Calculated properties

compound	functional	d_min(Ge-Ge) [Å]
the Σ3 (112)[1-10] symmetric tilt grain boundary in diamond-cubic Ge	r2SCAN	2.40